Calculated properties

1. Al3InAs2Sb2 (space group Fmm2): r2SCAN+D3(BJ) (remark: doubtful: it includes the strain energy of another functional's geometry) excess enthalpy over a mechanical mixture of P-4m2 In2AsSb and P-4m2 Al2AsSb 2.206 meV atom⁻¹